{"compound": "K2RaSnTe4", "space_group": "I-42m", "method": "r²SCAN+rVV10", "conduction-band effective mass [m₀]": 0.41}
{"compound": "Na2N2O3·H2O", "space_group": "Pbcm", "method": "r²SCAN shifted to the HSE06 gap", "static refractive index n(0)": 1.63, "clamped-ion dielectric permittivity ε(∞)": 2.65, "refractive index at a wavelength of 589 nm": 1.66, "Δn (long-wavelength limit)": 0.404, "birefringence at 589 nm": 0.468, "Abbe number (νd)": 23}
{"compound": "Cu2C3N3H3I2", "space_group": "Cmc21", "method": "r²SCAN with spin–orbit coupling", "spin-orbit split-off energy [eV]": 0.21, "spin-orbit-induced spin splitting in the valence band [meV]": 0.00, "conduction-band spin splitting Δc [meV]": 0.00}
{"compound": "La6Co13Tl", "space_group": "I4/mcm", "method": "r2SCAN meta-GGA", "avg. Bader vol. (La) [Å^3]": 26.5, "avg. Bader vol. (Co) [Å^3]": 13.9, "avg. Bader vol. (Tl) [Å^3]": 41.4}
{"compound": "Ir5NbTi2", "space_group": "Pbam", "method": "r2SCAN meta-GGA", "reflectivity (450 nm) [%]": 60, "reflectivity (550 nm) [%]": 57, "reflectivity (633 nm) [%]": 57, "reflectivity (650 nm) [%]": 58}
{"compound": "Sr2TeF2", "space_group": "I4/mmm", "method": "r2SCAN meta-GGA", "effective mass of holes in the a–b plane [m₀]": 0.44}
{"compound": "InNiCoMn", "space_group": "F-43m", "method": "r2SCAN meta-GGA", "magnetic moment at the Mn site [Bohr magnetons]": 3.62, "magnetic moment at the Co site [Bohr magnetons]": 1.42, "magnetic moment at the Ni site [Bohr magnetons]": 0.48, "magnetic moment at the In site [Bohr magnetons]": -0.06}
{"compound": "La7S", "space_group": "Cmcm", "method": "r2SCAN meta-GGA", "ΔEf [eV per atom]": -0.5}